Simulation summary

DFT-PBEsol predicts that Hf3ScN (space group Cmcm) has a volume per atom of 18.0 Å³ per atom.
WC predicts that Rb₂CdF₂I₂ (space group #139) (remark: doubtful) has a direction-averaged hole mass mh (harmonic mean) of 1.624 m_e.